{"compound": "Y2ScInN4", "space_group": "I4/mmm", "system": "-2% biaxial strain in the (110) plane", "method": "DFT (PBE)", "ε_zz (z normal to the (110) plane) [%]": 1.165}
{"compound": "I-aurous bromide", "system": "+1% biaxial strain in the (110) plane", "method": "PBE+D3(BJ)", "ε_zz (z normal to the (110) plane) [%]": -1.727}
{"compound": "Ba2ZrTiO6", "space_group": "P4/mmm", "system": "-1% biaxial strain in the (110) plane", "method": "r2SCAN meta-GGA", "ε_zz (z normal to the (110) plane) [%]": 0.633}
{"compound": "Cs2SiCl2F4", "space_group": "I4/mmm", "system": "+1% biaxial strain in the (110) plane", "method": "r2SCAN meta-GGA", "ε_zz (z normal to the (110) plane) [%]": -0.761}